DFT results

| Compound | Space group | System | Method | Result |
|---|---|---|---|---|
| TiTaNb2N4 | P3m1 | -3% biaxial strain in the (0001) plane | r2SCAN meta-GGA | lattice parameter a 2.869 angstrom; unit cell dimension c 11.10 angstrom; theoretical density 9.880 g/cm³; ⟨dNN⟩ 2.150 angstrom; distance from nitrogen to the closest atom in its first coordination shell 2.118 angstrom; largest N–ligand distance in the first coordination shell 2.190 angstrom |
| Ba2LiScO4 | P4/mmm | - | DFT (PBEsol) | lattice parameter a 4.109 angstrom; unit cell dimension c 8.001 angstrom; theoretical density 4.801 g/cm³; ⟨dNN⟩ 2.120 angstrom; distance from oxygen to the closest atom in its first coordination shell 1.771 angstrom; largest O–ligand distance in the first coordination shell 2.054 angstrom |
| Ge4S2SeTe | Pm | (001) in-plane biaxial strain of +1% | rev-vdW-DF2 | lattice parameter a 4.330 angstrom; unit-cell parameter b 3.950 angstrom; unit cell dimension c 11.39 angstrom; theoretical density 4.862 g/cm³; ⟨dNN⟩ 2.532 angstrom; distance from tellurium to the closest atom in its first coordination shell 2.798 angstrom |
| MoN2Nb | P-3m1 | - | DFT (PBE) | lattice parameter a 2.891 angstrom; unit cell dimension c 5.755 angstrom; theoretical density 8.647 g/cm³; ⟨dNN⟩ 2.196 angstrom; distance from niobium to the closest atom in its first coordination shell 2.220 angstrom; largest Nb–ligand distance in the first coordination shell 2.220 angstrom |